DFT results

When Na2MoCl5F [Cm] is calculated with DFT-r2SCAN (remark: doubtful: the cell and its end members may not have kept one structure), the ΔE_mix vs. P-31m Na2MoF6 and P-31m Na2MoCl6 is 9.034 meV atom⁻¹. When Na2MoCl2F4 [C2/m] is calculated with DFT (LDA) (remark: doubtful: it includes the strain energy of another functional's geometry), the ΔE_mix vs. P-31m Na2MoF6 and P-31m Na2MoCl6 is -6.373 meV atom⁻¹.